Calculated properties

Within r²SCAN, Ni₅PdFe₄ (No. 47) is found to have a total magnetic moment per atom of 1.50 μB/atom.
A neutral Al antisite on the Co site (Al(Co)) in Al₅Cu₃NiCo (No. 99) (40-atom cell) was studied in r²SCAN, where its average DOS within approximately ±0.4 eV of the Fermi level equals 0.208 states/eV per atom, its spin polarization P close to the Fermi level equals -5.96 %, its net magnetic moment of the simulation cell (spin only) equals 1.514 μ_B and its maximum local spin moment equals 0.866 μ_B.
In₆NSb₂PAs₂ (No. 8) was studied in HSE06 (remark: doubtful: it includes the strain energy of another functional's geometry), where its ΔEf equals -0.09 eV atom⁻¹.
PdTiZr (No. 129) was studied in LDA, where its average DOS within approximately ±0.2 eV of the Fermi level equals 0.881 states/eV per atom.
Within PBEsol, a neutral Ta vacancy (site 2 of 3) in TiTa3Mo4 (P4/mmm) (32-atom cell) is found to have an average DOS within approximately ±0.4 eV of the Fermi level of 0.971 states/eV per atom.
Within PBEsol, a neutral Mg vacancy in MgRh2Si (P4/mmm) (32-atom cell, from the pure elements) is found to have a formation energy of 2.17 eV.
A substitutional Ag impurity at the Cd site (Ag(Cd)) (site 3 of 4) in ZnCd₄MgTe₆ (No. 156) (1 in 12) was studied in LDA (remark: doubtful), where its net magnetic moment of the simulation cell (spin only) equals 0.349 μ_B and its maximum local spin moment equals 0.035 μ_B.
Within HSE06, the (112̄0) surface plane of α-gallia (5.0 Å film) is found to have a calculated Eg^dir of 3.273 eV. When bulk Ga2O3 (α (corundum), R-3c) is measured, the smallest direct gap is 5.3 eV.
SnGe4 (C2/m) was studied in HSE06 (remark: doubtful), where its average DOS within approximately ±0.4 eV of the Fermi level equals 0.080 states/eV per atom.
The (100) surface plane of MoTi₄C₄ (No. 87) (10.1 Å film) was studied in r²SCAN+SOC, where its E_vac − EF equals 3.78 eV.
The (10-10) surface of Ti2AlN (P63/mmc) (7.7 Å film) was studied in HSE06, where its E_vac − EF equals 3.99 eV.
Within PBEsol, the (112̄0) surface plane of SnPbSSe (No. 160) (4.2 Å film) (remark: doubtful: the cells may differ in a second way, such as a distortion that only some of them made, so their differences needn't come from the stated change) is found to have a specific surface energy of 0.24 J m⁻².
Ni₄Sc₃Ge₂Si₂ (No. 71) was studied in MGGAC, where its average DOS within approximately ±0.4 eV of the Fermi level equals 0.472 states/eV per atom.
The (112̄0) surface plane of BiSn₂Zn (No. 160) (8.7 Å film) was studied in r²SCAN, where its nearest-neighbor distance averaged over all atoms equals 2.836 Å, its separation of the film's two opposite outermost atomic planes equals 7.851 Å and its shortest interatomic contact equals 2.731 Å.
Within PBEsol, Fe9Al2Ga (P-3m1) is found to have a ΔEf of -0.16 eV atom⁻¹.
Within vdW-DF2, WS₂O (No. 191) (remark: doubtful: it includes the strain energy of another functional's geometry) is found to have a ΔEf of -0.98 eV atom⁻¹.